DFT results

At the r2SCAN+U level, MgMo4O8 (C2) shows a largest atomic moment of 1.65 μB, a magnetisation of 0.00 T and a lead of parallel spins over the best other order of -112 meV per magnetic atom.
At the r2SCAN meta-GGA level, hafnium vanadium nitride (Hf2VN4) (P63/mmc) (remark: the magnetic order is undecided) shows a largest atomic moment of 0.89 μB, a magnetisation of 0.14 T, a size of the spin polarisation at Fermi level of 90 % and a lead of parallel spins over the best other order of 1 meV per magnetic atom.
According to r2SCAN+rVV10, Cu(OH)Br (P-1) has a largest atomic moment of 0.61 μB, a magnetisation of 0.00 T and a lead of parallel spins over the best other order of -6 meV per magnetic atom.
At the r2SCAN meta-GGA level, SrLaCrRuO6 (P2) shows a largest atomic moment of 2.26 μB, a magnetisation of 0.00 T and a lead of parallel spins over the best other order of -103 meV per magnetic atom.
According to r2SCAN+U, iron tungsten oxide (Fe3WO6) (Ia-3) has a largest atomic moment of 3.92 μB and a magnetisation of 0.00 T.
According to r2SCAN meta-GGA, nickel manganese titanium nitride (NiMnTi2N4) (P3m1) has a largest atomic moment of 3.43 μB, a magnetisation of 0.28 T, a size of the spin polarisation at Fermi level of 74 % and a lead of parallel spins over the best other order of -209 meV per magnetic atom.
At the r2SCAN meta-GGA level, Co7Ge (Im-3m) shows a largest atomic moment of 2.11 μB, a magnetisation of 1.66 T, a size of the spin polarisation at Fermi level of 58 % and a lead of parallel spins over the best other order of 123 meV per magnetic atom.
According to r2SCAN meta-GGA, RbEuS2 (R-3m) (remark: the magnetic order is undecided) has a largest atomic moment of 6.33 μB, a magnetisation of 0.60 T and a lead of parallel spins over the best other order of 0.0 meV per magnetic atom.
According to DFT (PBEsol), AcCoNi4 intermetallic (Cmmm) has a largest atomic moment of 1.42 μB, a magnetisation of 0.36 T, a size of the spin polarisation at Fermi level of 72 % and a lead of parallel spins over the best other order of 48 meV per magnetic atom.
According to r2SCAN+rVV10, NbAl2C3 (P3) has a largest atomic moment of 0.13 μB, a magnetisation of 0.05 T and a size of the spin polarisation at Fermi level of 3 %.
According to r2SCAN meta-GGA, CuMgOF2 (Pnnm) (remark: the magnetic order is undecided) has a largest atomic moment of 0.16 μB, a magnetisation of 0.00 T, a size of the spin polarisation at Fermi level of 99 % and a lead of parallel spins over the best other order of 0.0 meV per magnetic atom.
At the r2SCAN meta-GGA level, Sr2HfVC2N2 (P63/mmc) shows a largest atomic moment of 0.38 μB, a magnetisation of 0.00 T, a size of the spin polarisation at Fermi level of 0.00 % and a lead of parallel spins over the best other order of -9 meV per magnetic atom.
According to r2SCAN meta-GGA, BaSnRuO5 (R-3m) has a largest atomic moment of 1.26 μB and a lead of parallel spins over the best other order of -4 meV per magnetic atom.
According to r2SCAN meta-GGA, Co2Ni3In intermetallic (R3m) has a largest atomic moment of 1.99 μB, a magnetisation of 0.81 T, a size of the spin polarisation at Fermi level of 58 % and a lead of parallel spins over the best other order of 27 meV per magnetic atom.
According to r2SCAN meta-GGA, vanadium nickel silicide (VNiSi) (Pnma) has a largest atomic moment of 1.33 μB, a magnetisation of 0.00 T, a size of the spin polarisation at Fermi level of 0.00 % and a lead of parallel spins over the best other order of -40 meV per magnetic atom.
At the r2SCAN meta-GGA level, iron cobalt rhodium silicide (FeCo3Rh4Si4) (Pm) shows a largest atomic moment of 2.67 μB, a magnetisation of 0.53 T, a size of the spin polarisation at Fermi level of 50 % and a lead of parallel spins over the best other order of 10 meV per magnetic atom.